Compound & Symmetry & Method & Result \\
\hline
ScCoIn5 & P4/mmm & r2SCAN meta-GGA & per-atom electron population of the occupied Sc(3d) states 2.0; occupied Sc 3d band center relative to the Fermi level -1.88 eV; per-atom electron population of the occupied Co(3d) states 8.1; occupied Co 3d band center relative to the Fermi level -1.37 eV; per-atom electron population of the occupied In(5s) states 1.1; occupied In 5s band center relative to the Fermi level -5.97 eV \\
Nb14AlSn & P4/mmm & r2SCAN meta-GGA & Nb 4d partial density of states at the Fermi level per eV per Nb atom 0.94; Al 3p partial density of states at the Fermi level per eV per Al atom 0.29; Sn 5s partial density of states at the Fermi level per eV per Sn atom 0.061; Sn 5p partial density of states at the Fermi level per eV per Sn atom 0.22 \\